Simulation summary

formula  symmetry  case  functional  remark  result
IrPdGe  P4/nmm  (100) surface, 9.6 Å film  PBEsol  -  N(E) within ~0.2 eV of EF 0.607 states/eV per atom
MgAg (1 1 0)  Pm3̄m, #221  thickness t = 4.6 Å  LDA  doubtful  N(E) within ~0.2 eV of EF 0.566 states/eV per atom
WP  P-6m2  -  PBEsol  -  N(E) within ~0.2 eV of EF 0.381 states/eV per atom; ⟨vF⟩ 6.849 10⁵ m/s
Hf2Ta3  C2/m  (001) surface, 8.7 Å film  LDA  -  N(E) within ~0.2 eV of EF 1.202 states/eV per atom